Computed values

the reaction Al(CH3CH(CH2)CH3)2Cl* → Al(CH3CH(CH2)CH3)2* + Cl* on Al/Ru-terminated RuAl(110) by harmonic transition-state theory on optB88-vdW//rev-vdW-DF2 (remark: the same calculation in rev-vdW-DF2 missed its lab check on barriers) → log₁₀ of the forward rate constant k$_{f}$ (s⁻¹) at 200 °C 9.3, log₁₀ of the forward rate constant k$_{f}$ (s⁻¹) at 300 °C 9.9, log₁₀ of the forward rate constant k$_{f}$ (s⁻¹) at 400 °C 10.4, log10 of the reverse rate constant in s⁻¹ at 300 °C, per site at unit coverages 11.2, log10 of the reaction probability per gas-surface collision at 300 °C 0.0
the reaction HCOOH* → HCOO* + H* on Ir(111) precovered with 1.9 (Cp) per nm², 1.61 nm² cell by harmonic transition-state theory on RPBE//rev-vdW-DF2 (remark: the layer has a lower arrangement that the search missed; the reactant is unbound in this method, so this means little) → log₁₀ of the forward rate constant k$_{f}$ (s⁻¹) at 200 °C 12.3, log₁₀ of the forward rate constant k$_{f}$ (s⁻¹) at 300 °C 12.4, log₁₀ of the forward rate constant k$_{f}$ (s⁻¹) at 400 °C 12.4
formation of CH$_{3}$* and OH* from CH$_{3}$OH* on ruthenium (0001) precovered with C$_{2}$H$_{5}$ at an areal density of 5.9 × 10¹⁴ cm⁻², in-plane cell area 1.02 nm² by harmonic transition-state theory on RPBE//rev-vdW-DF2 (remark: the program warned about an electronic state; a lower path, on which other bonds change too, may exist; the reactant is unbound in this method, so this means little) → log₁₀ of the forward rate constant k$_{f}$ (s⁻¹) at 200 °C -16.7, log₁₀ of the forward rate constant k$_{f}$ (s⁻¹) at 300 °C -11.7, log₁₀ of the forward rate constant k$_{f}$ (s⁻¹) at 400 °C -8.2
the reaction Co(Me-amd)2* → Co(CH3NC(CH2)NCH3)(Me-amd)* + H* on Si-terminated CoSi2(111) precovered with 8.1 H per nm², 1.49 nm² cell, Me-amd: N,N'-dimethylacetamidinate by harmonic transition-state theory on RPBE//rev-vdW-DF2 (remark: it may split as it lands; the layer has a lower arrangement that the search missed; may be too fast, as any rise to the separated fragments isn't counted) → log₁₀ of the forward rate constant k$_{f}$ (s⁻¹) at 200 °C -4.6, log₁₀ of the forward rate constant k$_{f}$ (s⁻¹) at 300 °C -1.8, log₁₀ of the forward rate constant k$_{f}$ (s⁻¹) at 400 °C 0.2
the reaction Pt(CH2CHCH2)2* → Pt(CH2CHCH2)(CH2CCH2)* + H* on Pt(111) by harmonic transition-state theory on rev-vdW-DF2 (remark: this method missed its lab check on barriers) → log₁₀ of the forward rate constant k$_{f}$ (s⁻¹) at 200 °C 7.2, log₁₀ of the forward rate constant k$_{f}$ (s⁻¹) at 300 °C 8.3, log₁₀ of the forward rate constant k$_{f}$ (s⁻¹) at 400 °C 9.1, log10 of the reverse rate constant in s⁻¹ at 300 °C, per site at unit coverages 6.7, log10 of the reaction probability per gas-surface collision at 300 °C 0.0
cleavage of the AlH$_{2}$–acac bond of adsorbed AlH$_{2}$(acac) on the Al-terminated (100) surface of NiAl, acac: acetylacetonate by harmonic transition-state theory on rev-vdW-DF2 (remark: this method missed its lab check on barriers; a bond is so stretched that an adsorbate may be little more than its pieces) → log₁₀ of the forward rate constant k$_{f}$ (s⁻¹) at 200 °C 4.0, log₁₀ of the forward rate constant k$_{f}$ (s⁻¹) at 300 °C 5.7, log₁₀ of the forward rate constant k$_{f}$ (s⁻¹) at 400 °C 6.9
CH$_{3}$OH(ads) → CH$_{3}$(ads) + OH(ads) on O-covered Mo(110), initial O coverage 8.0 atoms nm⁻², in-plane cell area 1.12 nm² by harmonic transition-state theory on r2SCAN+rVV10//rev-vdW-DF2 (remark: the same calculation in rev-vdW-DF2 missed its lab check on clean surfaces' barriers) → log₁₀ of the forward rate constant k$_{f}$ (s⁻¹) at 200 °C 3.1, log₁₀ of the forward rate constant k$_{f}$ (s⁻¹) at 300 °C 5.0, log₁₀ of the forward rate constant k$_{f}$ (s⁻¹) at 400 °C 6.4, log10 of the reverse rate constant in s⁻¹ at 300 °C, per site at unit coverages -8.2
bond-breaking step SiH$_{3}$CH$_{3}$* → CH$_{3}$* + SiH$_{3}$* on Co/Si-terminated CoSi(100) with a pre-adsorbed iPr-dad layer of 0.6 nm⁻², 1.56 nm² cell, iPr-dad: 1,4-diisopropyl-1,4-diazabutadiene by harmonic transition-state theory on optB88-vdW//rev-vdW-DF2 (remark: the same calculation in rev-vdW-DF2 missed its lab check on clean surfaces' barriers; an adsorbed state may be short-lived; it may split as it lands; the barrier may be too high, as the path starts above the reactants' lowest state) → log₁₀ of the forward rate constant k$_{f}$ (s⁻¹) at 200 °C 0.2, log₁₀ of the forward rate constant k$_{f}$ (s⁻¹) at 300 °C 2.3, log₁₀ of the forward rate constant k$_{f}$ (s⁻¹) at 400 °C 3.7
the reaction CCCC(CF3)O* → CCCC(CF2)O* + F* on Al/Cu-terminated θ-CuAl2(101) by harmonic transition-state theory on r2SCAN+rVV10//rev-vdW-DF2 (remark: the same calculation in rev-vdW-DF2 missed its lab check on barriers; the surface itself rearranges) → log₁₀ of the forward rate constant k$_{f}$ (s⁻¹) at 200 °C 7.9, log₁₀ of the forward rate constant k$_{f}$ (s⁻¹) at 300 °C 8.7, log₁₀ of the forward rate constant k$_{f}$ (s⁻¹) at 400 °C 9.4, log10 of the reverse rate constant in s⁻¹ at 300 °C, per site at unit coverages -1.7
SiCl$_{2}$OCH(CH$_{3}$)$_{2}$* → CH$_{3}$CH(CH$_{3}$)O* + SiCl$_{2}$* on Si/Ti-terminated Ti$_{5}$Si$_{3}$(0001) by harmonic transition-state theory on RPBE//rev-vdW-DF2 (remark: the program warned about an electronic state; the barrier may be too low, as DFT didn't follow the whole path) → log₁₀ of the forward rate constant k$_{f}$ (s⁻¹) at 200 °C 5.1, log₁₀ of the forward rate constant k$_{f}$ (s⁻¹) at 300 °C 6.5, log₁₀ of the forward rate constant k$_{f}$ (s⁻¹) at 400 °C 7.5, log10 of the reverse rate constant in s⁻¹ at 300 °C, per site at unit coverages -0.8
CHC(O)CHC(O)O* → CC(O)CHC(O)O* + H* on Rh(100) by harmonic transition-state theory on r2SCAN+rVV10//rev-vdW-DF2 (remark: the same calculation in rev-vdW-DF2 missed its lab check on barriers) → log₁₀ of the forward rate constant k$_{f}$ (s⁻¹) at 200 °C 7.9, log₁₀ of the forward rate constant k$_{f}$ (s⁻¹) at 300 °C 8.9, log₁₀ of the forward rate constant k$_{f}$ (s⁻¹) at 400 °C 9.6, log10 of the reverse rate constant in s⁻¹ at 300 °C, per site at unit coverages 6.6
Al(CH$_{3}$)BrCl* → Al(CH$_{3}$)Br* + Cl* over the clean Al-terminated D023-ZrAl$_{3}$(110) surface by harmonic transition-state theory on r2SCAN+rVV10//rev-vdW-DF2 (remark: the same calculation in rev-vdW-DF2 missed its lab check on barriers) → log₁₀ of the forward rate constant k$_{f}$ (s⁻¹) at 200 °C 10.8, log₁₀ of the forward rate constant k$_{f}$ (s⁻¹) at 300 °C 11.1, log₁₀ of the forward rate constant k$_{f}$ (s⁻¹) at 400 °C 11.3, log10 of the reverse rate constant in s⁻¹ at 300 °C, per site at unit coverages 10.9, log10 of the reaction probability per gas-surface collision at 300 °C 0.0